DFT results

crystal & symmetry & case & theory & remark & ²⁷Al Fermi contact coupling A_iso [MHz] & ²⁷Al dipolar hyperfine coupling b (A∥ = a_iso + 2b) [MHz] \\
\hline
alpha-alumina & R-3c, #167 & La_Al-Ga_Al associate, charge +1, spin 1/2, about C1 symmetry, nucleus: Al with 6 O at 1.85 to 1.98 Å, 1.87 Å from the atom with the most spin & PBEsol on HSE06 geometries & the isotropic part lacks core polarization & -9.87 & 0.59 \\
aluminum nitride & - & Ti_Al-Hf_Al associate, charge -1, spin 3/2, about C1 symmetry, nucleus: Al with 4 N at 1.80 to 1.91 Å, 3.2 Å from the atom with the most spin & PBEsol on HSE06 geometries & the ground state is unsure; the isotropic part lacks core polarization & 18.5 & 1.03 \\